Computed values

compound  space group  case  theory  magnetic moment on the Mo atom [Bohr magnetons]
Ru  P6<sub>3</sub>/mmc, hexagonal  solute Mo on the (0001) surface, Mo substituting for a mid-terrace surface Ru atom, one per 8.1 Å of step, close-packed A step (square microfacet), unreconstructed vicinal (01-19) surface, alternating A and B steps, mean terrace width 10.5 Å  RPBE on rescaled PBEsol geometries  0.0